First-principles data

GGA-PBEsol run on RuMo2IrSi8 (Cmmm, #65) (remark: doubtful: the cell and its end members may not have kept one structure) finished: mixing enthalpy with respect to Cmmm RuMo3Si8 and Cmmm RuIr3Si8 = 29.45 meV atom⁻¹